Computed values

* Cd2(PO4)(OH) (space group P21/m): r2SCAN+rVV10 magnetization M 0.00 μ_B/atom